According to PBEsol+DMFT, Y3Ni3Zn2N2 [R-3m] has a calculated electronic band gap of 0.00 eV.
According to RPA@r²SCAN, LiNbRhTl [F-43m] has a formation energy per atom of -0.22 eV/atom.